According to DFT-r2SCAN, intermetallic Mg5RhAu2In2 (space group P4/mbm) has a Rh 4d partial density of states at the Fermi level per eV per Rh atom of 0.43, an Au 5d partial density of states at the Fermi level per eV per Au atom of 0.046, an In 5s partial density of states at the Fermi level per eV per In atom of 0.089 and an In 5p partial density of states at the Fermi level per eV per In atom of 0.60.

According to r2SCAN+rVV10 shifted to the HSE06 gap, Nd[B(OH)4](SO4)·2H2O (space group P2_1/m) has a real part of the refractive index for E ∥ b at 589 nm of 1.57, a refractive index at 589 nm at 29° to the c axis of 1.59 and a refractive index for 589 nm light polarised at an angle of 26° to the a-axis of 1.61.